DFT results

| Crystal | Symmetry | Case | Functional | Remark | Result |
|---|---|---|---|---|---|
| Ba2MoO4 | I4/mmm | (001) surface, 6.7 Å film | HSE06 hybrid DFT | - | N(E) within ~0.2 eV of E_F 0.395 states/eV per atom |
| hexagonal Nb₃Se₄ | P6₃/m | niobium-site lutetium (Lu_Nb), on 1 of 12 sublattice sites | r2SCAN meta-GGA | - | cell parameter a 10.23 angstrom; unit cell dimension c 3.534 angstrom; average of the 8 shortest interatomic distances from the doping site 2.901 angstrom; volumetric strain based on volume per atom 3.063 % |
| In3AlO6 | R-3 | Cd substituting for Al (site 1 of 2), 1 in 4 | optB88-vdW | - | net magnetic moment of the simulation cell (spin only) 1 Bohr magnetons; largest single-site spin moment (m_max) 0.103 Bohr magnetons |
| trigonal KV₂Br₆ | P-31m | - | HSE06 hybrid DFT | - | calculated band gap 0.00 eV |
| tetragonal K₂NaCdF₆ | I4/m | - | r2SCAN meta-GGA | - | cell parameter a 5.984 angstrom; unit cell dimension c 8.731 angstrom; density 3.480 g/cm³; mean distance to the closest neighbouring atom 2.254 angstrom; min. internuclear distance 2.116 angstrom |
| trigonal SrPtPdO₆ | P312 | - | SevenNet-0 (machine-learned potential) | - | polycrystalline shear modulus in the Voigt-Reuss-Hill approximation 28.35 GPa; VRH Young's modulus 77.03 GPa; single-crystal elastic constant C11 160.8 GPa; single-crystal elastic constant C12 99.34 GPa; single-crystal elastic constant C13 67.84 GPa; single-crystal elastic constant C33 88.58 GPa |
| orthorhombic Ca₄AuGa₃ | Pmm2 | neutral calcium-site vacancy (V_Ca) (next to 2 Au and 5 Ga), 32-atom host supercell, chemical potentials taken from the elemental phases | SevenNet-l3i5 (machine-learned potential) | doubtful: it relaxed to a cell whose proportions differ from the given one's by over 8% | energy of formation 1.92 eV |
| rhombohedral Y₂Rh₃Cu | R-3m | neutral copper-site vacancy (V_Cu), 24-atom host supercell, chemical potentials taken from the elemental phases | HSE06 hybrid DFT | doubtful: it includes the strain energy of another functional's geometry | energy of formation 1.88 eV |